Simulation summary

When Bi4Se3O4 (Amm2, #38) is calculated with SCAN+rVV10, the calculated band gap is 0.75 eV.